Calculated properties

Sr2CdI6 (strontium cadmium iodide) in P-31m / rVV10 / formation energy from the elements: -1.67 eV per atom
HfMoSi2C4 in P3m1, +2% biaxial strain in the (0001) plane / hybrid DFT (HSE06) / calculated bandgap: 0.00 eV
intermetallic Zr2TiNi in P4mm / DFT (r2SCAN) / product of resistivity and electron mean free path in the ab plane: 11.09 10⁻¹⁶ Ω m² / (ρλ)_c: 15.49 10⁻¹⁶ Ω m²
ordered Ba0.75Sr0.25GaSi in P-6m2, -0.75% uniaxial deformation along [0001] / DFT (PBEsol) (remark: without LO-TO splitting) / highest phonon wavenumber at q = 0 (without LO–TO splitting): 354 cm^-1